We ran r2SCAN on an additional molybdenum atom in the amorphous Al$_{3}$O$_{3}$N matrix (for q = +3, averaged over cells with only the lowest-energy site of each counted) (remark: a learned potential made the glass) and found that its Bader effective charge of Mo, positive for electron loss is 1.75 e and its M$_{tot}$ is 3 μB.